| formula | space group | case | theory | remark | surface energy [J/m2] |
|---|---|---|---|---|---|
| hafnium titanium silicide (HfTi2Si6) | #63 | (130) surface | DFT-r2SCAN | - | 1.66 |
| Ti2Be3Ga | P63/mmc | (0001) surface | DFT-r2SCAN | - | 2.17 |
| intermetallic PdAl2 (110) | #225 | - | DFT-r2SCAN | - | 1.39 |
| half-Heusler MgCuSb | F-43m | (210) surface | DFT-r2SCAN | - | 0.88 |
| Bi2O5 | C2/c | (21-1) surface | r2SCAN+rVV10 | - | 0.65 |
| intermetallic FeAl (02-21) | #166 | - | DFT-r2SCAN | - | 2.04 |
| SrTbIr4 | R-3m | (0001) surface, another cut | DFT-r2SCAN | - | 1.33 |
| scandium platinum silicide (ScPt5Si) | #123 | (113) surface | DFT-r2SCAN | - | 1.99 |
| Ga23Si2As12P11 (11-22) | #156 | - | DFT-r2SCAN | - | 0.95 |
| intermetallic Y3ZrPt12 (112) | #123 | - | DFT-r2SCAN | - | 1.97 |
| VSiO3 (2-1-13) | #148 | - | r2SCAN+U | - | 1.44 |
| Tl2Se3 | R-3m | (10-17) surface | r2SCAN+rVV10 | - | 0.31 |
| intermetallic AcCuBi2 (101) | #139 | - | r2SCAN+rVV10 | - | 0.85 |
| SrSiAs2 (101) | #122 | - | r2SCAN+rVV10 | may be polar | 0.89 |
| copper mercury indium sulfide (Cu2HgIn2S5) | #8 | (20-1) surface | DFT-r2SCAN | - | 0.44 |
| β-NiAl (110) | - | spin-restricted | DFT-r2SCAN | - | 1.78 |
| GeSClF (071) | #33 | - | DFT-r2SCAN | - | 0.02 |
| intermetallic Pt3Ag2Au4 (31-2) | #8 | - | DFT-r2SCAN | - | 1.21 |
| Ga6Te5Se (0001) | #189 | - | r2SCAN+rVV10 | - | 0.12 |
| TiGe23N32 (02-21) | #166 | - | DFT-r2SCAN | - | 2.50 |
| hafnium antimonide (Hf2Sb) | #139 | (001) surface | DFT-PBEsol | - | 1.35 |
| YCdAsSe | P3m1 | (01-12) surface | r2SCAN+rVV10 | - | 0.64 |
| strontium beryllium zinc silicide (Sr3Be2ZnSi3) | #63 | (101) surface | DFT-r2SCAN | - | 1.05 |
| Ba23HgSb8(BO3)8 (001) | #8 | - | DFT-r2SCAN | - | 0.51 |
| osmium zinc aluminum silicide (Os4ZnAl6Si) | #1 | (100) surface | DFT-r2SCAN | may be polar | 2.16 |
| Dy8Si8O27 (10-2) | #10 | - | DFT-r2SCAN | - | 1.50 |
| Os4GeSi5 (010) | #18 | - | DFT-r2SCAN | may be polar | 2.29 |
| MgSe2 | Pnnm | (201) surface | DFT-r2SCAN | - | 0.49 |
| Ho2ScHfRe6Ir2 (10-11) | #156 | - | DFT-r2SCAN | - | 2.63 |
| RbBa2Sr2Ca2H5S4 (100) | #12 | - | DFT-r2SCAN | - | 0.34 |
| Tl2C2O4 | Pbam | (211) surface | r2SCAN+rVV10 | - | 0.30 |
| Mg2RhTe3 | P63/mmc | (0001) surface | DFT-r2SCAN | - | 0.41 |